Computed values

NbS2Se2W (space group P3m1) / optB88-vdW / density of states within about 0.4 eV of the Fermi level: 0.391 states/eV per atom
ordered Cs0.5Rb0.5ZnP (space group P-3m1) / DFT-PBEsol / bulk modulus: 39 GPa